DFT results

Crystal, Case, Functional, E_HOMO [eV], E_LUMO (possibly a diffuse state) [eV], Continuum solvation free energy ΔG_solv [kJ/mol], μ (center-of-mass origin) [D]
[Mn(HO2)2(H2O)4]⁺ cation in water, "octahedral, quintet, ligand bound by 2 O, protonated at O ×2; ligand, in any protonation state: peroxide", ωB97M-V/SMD//B3LYP-D4 with no outer waters, -9.491, -1.016, -369.9, 11.45